First-principles data

Task: estimate the DFT-HSE06 result for Ni2Nb2Si3Ge [P4mm].
Answer: calculated bandgap 0.00 eV

Q: What does DFT-PBEsol give for SnHgCu2Se2Te2 [P1] (P1 site ordering, fraction of unlike pairs = 67%)?
A: The energy relative to the ordered C2 structure is 3.762 meV atom⁻¹.

Task: estimate the PET-OMat-S (machine-learned potential) result for ScB6As7 [R3] (remark: without LO-TO splitting).
Answer: highest-frequency Γ mode without LO–TO splitting 627 cm⁻¹

Q: What does DFT-PBEsol give for CoAu5 [P4/mmm] (+0.75% biaxial strain in the (001) plane)?
A: The a is 2.860 Å, the lattice parameter c is 11.74 Å, the mass per unit volume is 18.04 g cm⁻³, the mean nearest-neighbor separation is 2.754 Å, the shortest Au–neighbor distance in the first coordination shell is 2.649 Å and the maximum first-shell Au–neighbour separation r_max is 2.907 Å.

Task: estimate the r2SCAN+SOC result for CuTi4Al5 intermetallic [P4/mmm].
Answer: cell volume per atom 15.4 A^3/atom

Task: estimate the DFT-r2SCAN result for lithium tantalum oxide (Li2TaO3) [C2/c].
Answer: cell volume per atom 9.1 A^3/atom

Q: What does DFT (LDA) give for ordered Hf0.5Ti2.5Sn2 [P4/m]?
A: The N(E) within ~0.2 eV of E_F is 0.964 states/eV per atom.

Task: estimate the DFT-PBEsol result for Re2Ag [Fmmm].
Answer: lowest zone-centre optic mode frequency (negative when imaginary) -63.01 cm⁻¹